First-principles data

MgZn2SeTe2 (Imm2), (010)-oriented surface, film 4.3 angstroms in thickness / PBEsol / surface energy 0.33 J/m²
GeBi2Te4 (R-3m), sheet, 2 layers / r2SCAN+rVV10 / ionization potential 5.01 eV
HfTiN2 (P2/m), lead incorporated on the titanium sublattice (Pb_Ti) (site 2 of 2), 1/6 substitution / WC / density of states within about 0.4 eV of the Fermi level 0.375 states/eV per atom
Si9Ge3N16 (P1), neutral N vacancy (site 7 of 16), 28-atom cell / PBEsol / net spin moment of the cell 1 μB / largest spin moment on one atom 0.157 μB
CaAg2P2 (I4/mmm) / PBE / density of states within about 0.2 eV of the Fermi level 0.382 states/eV per atom
W3GeSi5 (Fmm2), gallium incorporated on the silicon sublattice (Ga_Si) (next to 3 Ge, 2 Si and 5 W), 1/15 substitution / PET-OMAD-S (machine-learned potential) / substitution energy 0.56 eV
SbI3F8 (P-1) / PBE+D3(BJ) (remark: doubtful) / mean electron mass 2.05 electron masses
SnBiSbTe4 (R3m), neutral tellurium monovacancy (V_Te) (next to 3 Bi and 3 Sn), pure-element reservoirs, 28-atom supercell / PET-OMat-S (machine-learned potential) (remark: doubtful: it includes the strain energy of another functional's geometry) / defect formation energy 1.70 eV
NiFe, thin film exposing the (001) face, ~9 Å thick ({110} of the parent cubic lattice) / r2SCAN / density of states within about 0.2 eV of the Fermi level 0.801 states/eV per atom / spin polarisation near the Fermi level -62.03 % / largest spin moment on one atom 3.188 μB
WSBr (F-43m) / HSE06@PBE / calculated smallest direct gap 1.781 eV
AgCuO (P4322), (100)-oriented surface, film 13.2 angstroms in thickness / PBEsol / electron affinity 5.41 eV
Al3BN4 (P-43m) / LDA / volume 9.1 Å³ per atom
HfMoN2 (P-6m2), (11-20)-oriented surface, film 8.8 angstroms in thickness / PBE / work function 4.06 eV
In3Al2GaP3As3 (Cm) / LDA / calculated band gap 0.81 eV
CaBe2Ge2 (P4/nmm), gallium incorporated on the germanium sublattice (Ga_Ge) (4-fold site), 12.5% Ga doping / PBE / density of states within about 0.4 eV of the Fermi level 0.139 states/eV per atom
magnesium metagermanate (C2/m), (100)-oriented surface, film 18.5 angstroms in thickness / PBEsol / mean distance to the nearest neighbour 1.822 Å / distance between the film's outermost nuclei 18.46 Å / shortest distance between two atoms 1.735 Å